First-principles data

- cubic strontium stannate: PBE0@PBE calculated bandgap 3.51 eV [measured: SrSnO3 (orthorhombic perovskite, Pnma): band gap = 4.27 eV (indirect)]
- rhombohedral InCo3BiS2 (space group R-3m, rhombohedral): revTPSS calculated bandgap 0.00 eV
- monoclinic SnGe3SeTe3 (space group Cm, monoclinic): B3PW91 calculated bandgap 1.04 eV
- double perovskite Ba2ScNbO6, +1.6% (001) biaxial strain: hybrid DFT (HSE06) calculated bandgap 4.13 eV
- calcite-type GaBO3 (space group R-3c), -1.5% biaxial strain in the (0001) plane: PBE0@PBE calculated bandgap 6.58 eV
- tetragonal PtNiGa2 (space group P4/mmm, tetragonal), +2.4% (001) biaxial strain: DFT (PBEsol) calculated bandgap 0.00 eV
- monoclinic TaNb2N3 (space group Cm, monoclinic): optB88-vdW calculated bandgap 0.00 eV
- TiZrS4 (space group P-3m1), +2.4% biaxial strain in the (0001) plane: PBE+D3(BJ) (remark: doubtful: the gap is so narrow that the bands may be crossed or inverted) calculated bandgap 0.08 eV
- Cs3AgO (space group P63/mmc), -3% biaxial strain in the (10-10) plane: DFT (LDA) calculated bandgap 1.34 eV
- monoclinic YInAlN3 (space group C2/m, monoclinic): vdW-DF2 calculated bandgap 0.90 eV
- zinc-blende cadmium sulfide: HSE06@PBE calculated bandgap 1.92 eV [measured: band gap = 2.4 eV (zincblende, 300 K, direct)]
- SiGeO4 (space group F-43m): PBE0 calculated bandgap 6.87 eV
- In2PAs (space group P3m1): GW (G0W0 from PBE) calculated bandgap 0.61 eV
- orthorhombic ZnInAlO4 (space group Imma, orthorhombic): PBE0@PBE calculated bandgap 4.51 eV
- monoclinic FeCo2NiB4 (space group Pm, monoclinic), under 16 GPa pressure: DFT (LDA) calculated bandgap 0.00 eV
- tetragonal LaYAl2O6 (space group I-42m, tetragonal): DFT (LDA) calculated bandgap 3.59 eV
- diamond-cubic Ge (space group Fd-3m): revTPSS calculated bandgap 0.26 eV
- rhombohedral ordered Hf0.5Ti0.5O2 (space group R-3m, rhombohedral), at the lattice parameters of HfZrO4: DFT (r2SCAN) calculated bandgap 1.66 eV [measured: Hf0.5Ti0.5O2 (orthorhombic, Pbcn): optical gap = 3.42 eV (film, as deposited, indirect allowed transition, XPS Hf:Ti 0.48:0.52, optical absorption)]
- cubic double perovskite Ba2YBiO6: HSE06@PBE calculated bandgap 3.96 eV
- tetragonal LiBiZr2O6 (space group P4/mmm, tetragonal): AM05 calculated bandgap 1.89 eV
- sphalerite (zinc sulfide), +1% (111) biaxial strain: GW (G0W0 from LDA) calculated bandgap 3.03 eV [measured: unstrained ZnS (β, zincblende, F-43m): band gap = 3.84 eV]
- Cd2SeTe (space group P-4m2): HSE06@PBE calculated bandgap 1.15 eV
- rhombohedral GaAl6As5Sb2 (space group R3m, rhombohedral): AM05 (remark: doubtful: the gap is so narrow that the bands may be crossed or inverted) calculated bandgap 0.13 eV
- monoclinic ZrMoO5 (space group Pm, monoclinic), +2% (010) biaxial strain: DFT (LDA) calculated bandgap 0.89 eV
- orthorhombic HgPdO2 (space group Pmna, orthorhombic): DFT (r2SCAN) calculated bandgap 0.21 eV
- monoclinic ordered Al2S1.5Se1.5 (space group P2/m, monoclinic): B3LYP calculated bandgap 1.74 eV
- monoclinic SnSi2Ge3 (space group Cm, monoclinic), Imm2-ordered: LAK calculated bandgap 0.73 eV
- CuAu-ordered In0.5Ga0.5P: GW (G0W0 from PBEsol) calculated bandgap 1.68 eV [measured: In0.5Ga0.5P (alloy, F-43m): band gap = 1.9 eV (298 K, direct, random alloy (disordered Ga/In))]
- CdBi2Sb2Te7 (space group P3m1), on the lattice of PbBi2Sb2Te7: HSE06@PBE calculated bandgap 0.54 eV
- tetragonal ZrHfCN (space group P4/mmm, tetragonal): revPBE calculated bandgap 0.00 eV
- monoclinic SnWS2Se2 (space group P2/m, monoclinic), under 1 GPa pressure: DFT (LDA) calculated bandgap 0.00 eV
- tetragonal LiInSnSb2 (space group P-4m2, tetragonal): DFT (PBEsol) calculated bandgap 0.00 eV